Computed values

compound, space group, system, method, Au magnetic moment [Bohr magnetons]
Ni, "Fm-3m, no. 225", "foreign Au atom on the (111) crystal face, unreconstructed vicinal (557), A-type steps, 12.0 Å terraces, Au adatom attached to the step, one per 7.3 Å of step length", r²SCAN+rVV10 on rescaled PBEsol geometries, 0.0